Computed values

6H-perovskite Ru2CaBa3O9 / r2SCAN meta-GGA / ΔE_f -2.38 eV per atom
rhombohedral BeZnSeS in R3m, no. 160 / r²SCAN+rVV10 / ΔE_f -0.97 eV per atom
BiSbTe2Se2 in Cm / r²SCAN+rVV10 / ΔE_f -0.23 eV per atom
monoclinic Ca11Si6C6 in P2_1/c, no. 14 / HSE06 hybrid DFT / ΔE_f -0.26 eV per atom
tetragonal FeLa2N2 in I4/mmm, no. 139 / r2SCAN meta-GGA / ΔE_f -1.20 eV per atom
tetragonal ZrBaN2 in P4/nmm, no. 129 / r2SCAN meta-GGA / ΔE_f -1.54 eV per atom
TeO2 in P21/c / HSE06+D3 / ΔE_f -0.99 eV per atom [expt.: TeO2 (P41212): formation enthalpy -325.5 kJ/mol (298 K)]
monoclinic BiBaO3 in C2/m, no. 12 / r2SCAN meta-GGA / ΔE_f -2.00 eV per atom
cubic Rh7Sc4As6 in Im-3m, no. 229 / r2SCAN meta-GGA / ΔE_f -1.03 eV per atom
Hg9Sc2Ge4F24 in P-3 / r²SCAN+D4 / ΔE_f -2.37 eV per atom
Ag2Zn2GeSiTe6 in P21 / r2SCAN meta-GGA / ΔE_f -0.22 eV per atom
cubic IrPTe in P2_13, no. 198 / HSE06 hybrid DFT / ΔE_f -0.70 eV per atom
hexagonal BiTlSe2 in P6_3/mmc, no. 194 / r²SCAN+rVV10 / ΔE_f -0.50 eV per atom
rhombohedral Cu4MgP2 in R-3m, no. 166 / r2SCAN meta-GGA / ΔE_f -0.21 eV per atom
monoclinic Hf3OS5 in P2_1/m, no. 11 / r²SCAN+rVV10 / ΔE_f -2.11 eV per atom
tetragonal AlInAuAgTe4 in I-4, no. 82 / HSE06+D3 / ΔE_f -0.30 eV per atom